First-principles data

At the DFT (r2SCAN) level, an O atom (bonded to 2 In, 1 Ga and 1 Zn; 3.13 Å from the defect) at an O vacancy (charge 0; the missing O was bonded to 3 In; nearest metals In at 1.7 Å, In at 1.9 Å, In at 2.0 Å, Zn at 3.1 Å and Zn at 3.4 Å) in a-InGaZnO4 (low density, 4.75 g/cc) (remark: not checked against measurements; a learned potential made the glass; with the core hole its sign may differ) shows an initial-state O 1s core-level binding energy shift relative to the O average in the defect-free film of 0.17 eV and an initial-state contribution to the O 1s binding energy shift, referenced to the same atom with no defect present of -0.06 eV.